Simulation summary

Al4MgCa [F-43m] was studied in PET-OMAD-S (machine-learned potential), where its bulk modulus equals 56 GPa.
Within rSCAN, Au3VSe4 [P-43m] is found to have a volume of 28 Å³ per atom.
SrAu2ZnGa [I-4m2] was studied in hybrid DFT (HSE06), where its density of states within about 0.4 eV of the Fermi level equals 0.408 states/eV per atom.
the BiCuSrS3(010) surface [P2_1/m] (film 7.9 angstroms in thickness) was studied in DFT (r2SCAN), where its electron affinity equals 3.1 eV.
Within r²SCAN+rVV10, Pd substituting for Sc (site 3 of 3) in B-type Sc2O3 [C2/m] (1 in 12) is found to have a net spin moment of the cell of 1 μB and a largest spin moment on one atom of 0.573 μB.
Within GW (G0W0@r²SCAN), a nanosheet of HgTeCl [P-1] (2-layer slab) is found to have a theoretical band gap of 2.3 eV.
Neutral V_Se (site 2 of 5) in Cu4Y4K2Se9 [C2/m] (38-atom supercell, referenced to the pure elements) was studied in DFT (r2SCAN), where its formation energy equals 3.7 eV.
Within hybrid DFT (HSE06), the Co3Si(001) surface [Cmcm] (film 3.6 angstroms in thickness) is found to have a theoretical band gap of 0.0 eV. Experimentally, bulk Co3Si (phase not stated) has a band gap of 0 eV (metallic, no gap).